PtHfGe2 (space group P4/nmm) (constrained to the HfCoGe2 lattice) was studied in DFT (PBEsol), where its lowest zone-center optical phonon frequency (negative if imaginary) equals 75.67 cm^-1. Within MACE-MPA-0 (machine-learned potential), Ni2AgTa (space group I4/mmm) is found to have a lowest zone-center optical phonon frequency (negative if imaginary) of 105.4 cm^-1. Within PET-OMat-S (machine-learned potential), Zn2AuBaSi (space group I4mm) is found to have a lowest zone-center optical phonon frequency (negative if imaginary) of 80.40 cm^-1. Al5Sb3As2 (space group Cm) was studied in DFT (PBEsol), where its lowest zone-center optical phonon frequency (negative if imaginary) equals 56.50 cm^-1. BiIn4 (space group P-3m1) was studied in DFT (PBEsol), where its lowest zone-center optical phonon frequency (negative if imaginary) equals 19.62 cm^-1. Nb2WZr (space group Fm-3m) was studied in MACE-MPA-0 (machine-learned potential), where its lowest zone-center optical phonon frequency (negative if imaginary) equals 99.57 cm^-1. tetragonal perovskite PbBaO3 ((100) plane strained biaxially by +2%, remaining dimensions unchanged) was studied in DFT (PBEsol), where its lowest zone-center optical phonon frequency (negative if imaginary) equals -68.90 cm^-1. ZnCu2SiS4 (space group Pc) (under uniaxial strain of +2% in the [100] direction, other dimensions fixed) was studied in DFT (r2SCAN), where its lowest zone-center optical phonon frequency (negative if imaginary) equals 70.59 cm^-1, its ⟨ε_∞⟩ equals 6.729 and its polarization-averaged long-wavelength refractive index equals 2.594.